{"compound": "Li3Tl", "space_group": "Fm-3m", "system": "neutral Li vacancy (next to 8 Li), 32-atom cell", "method": "hybrid DFT (HSE06)", "density of states within about 0.4 eV of the Fermi level [states/eV per atom]": 0.339}
{"compound": "In3Ga5Al2P6As4", "space_group": "C2, no. 5", "method": "DFT-LDA", "remark": "doubtful: it includes the strain energy of another functional's geometry", "energy of mixing from In4AlP3As2 and Ga4AlP3As2 in the I-4m2 structure [meV/atom]": 10.65}
{"compound": "BaMg4GeSi2", "space_group": "P4/mmm", "system": "neutral Mg-on-Ge antisite, 32-atom cell", "method": "DFT (PBEsol)", "density of states within about 0.4 eV of the Fermi level [states/eV per atom]": 0.249}
{"compound": "Pd2InSb", "space_group": "P21/c, no. 14", "system": "(001)-oriented surface, t_film = 6.1 Å", "method": "DFT (PBEsol)", "work function [eV]": 4.34}
{"compound": "Ta3B4", "space_group": "Immm", "system": "Br substituting for B (3-fold site), 1 in 20", "method": "MACE-MPA-0 (machine-learned potential)", "substitution energy [eV]": 9.12}
{"compound": "AcLaS4", "system": "slab cut parallel to the (010) plane, about 8 Å thick, orientation given in the ordered crystal's axes, with yttrium in place of the outermost actinium", "method": "SOGGA", "electron affinity [eV]": 3.35}
{"compound": "Ca2Mg3Y", "space_group": "P4/mmm, no. 123", "system": "(110)-oriented surface, t_film = 10.8 Å", "method": "DFT (r2SCAN)", "density of states within about 0.2 eV of the Fermi level [states/eV per atom]": 0.871}
{"compound": "V2NiPt3Si6", "space_group": "Fmm2", "method": "PET-OMat-S (machine-learned potential)", "volume [Å³/atom]": 15.6}
{"compound": "SrCa2Pd2", "space_group": "P4/mbm, no. 127", "method": "r²SCAN+SOC", "volume [Å³/atom]": 26.7}
{"compound": "BaVO3Cl", "space_group": "Pnma, no. 62", "system": "substitutional sulfur on the oxygen site (S_O) (2-fold site), 1 of 24 replaced", "method": "vdW-DF-C09", "remark": "doubtful: it includes the strain energy of another functional's geometry", "substitution energy [eV]": 3.13}
{"compound": "Ag3Cd2BiO6", "space_group": "C2/m, no. 12", "system": "(010)-oriented surface, t_film = 10.1 Å", "method": "DFT (PBEsol)", "density of states within about 0.2 eV of the Fermi level [states/eV per atom]": 0.232}
{"compound": "Ni2Si", "space_group": "P4/nmm", "system": "(100) surface, 11.9 Å film", "method": "DFT-LDA", "remark": "doubtful: it includes the strain energy of another functional's geometry", "surface energy [J/m2]": 2.24}